According to optPBE-vdW, Cu₂PtNiAl₄ (Fmm2) (remark: doubtful: it includes the strain energy of another functional's geometry) has an energy relative to the P4/mmm order of -12.00 meV/atom. At the DFT-PBEsol level, BaCa3Se4 (Imma) shows an energy relative to the P4/mmm order of -4.194 meV/atom and a hole mass (harmonic mean over directions) of 0.412 m_e. According to PET-OMat-S (machine-learned potential), InGaAs2 (Imma) has an energy relative to the P4/mmm order of -15.61 meV/atom. According to HSEsol, La₂AsN (Imma) (remark: doubtful: it includes the strain energy of another functional's geometry) has an energy relative to the P4/mmm order of -119.5 meV/atom. According to vdW-DF2, Au₉AgIn₂ (I4/mmm) (I4/mmm order with 67% unlike pairs) (remark: doubtful: it includes the strain energy of another functional's geometry) has an energy relative to the P4/mmm order of -5.033 meV/atom. At the WC level, Sc₄Ru₃Pd (I4/mmm) (remark: doubtful: it includes the strain energy of another functional's geometry) shows an energy relative to the P4/mmm order of 1.020 meV/atom. At the DFT (LDA) level, HfZr₂Zn₃ (I4/mmm) (I4/mmm order with 67% unlike pairs) (remark: doubtful: it includes the strain energy of another functional's geometry) shows an energy relative to the P4/mmm order of 1.129 meV/atom. At the SevenNet-l3i5 (machine-learned potential) level, Ba₃CaS₄ (Pm-3m) shows an energy relative to the P4/mmm order of 18.32 meV/atom. At the r²SCAN+SOC level, Pd6AlSb (Amm2) (remark: doubtful: it includes the strain energy of another functional's geometry) shows an energy relative to the P4/mmm order of 2.710 meV/atom.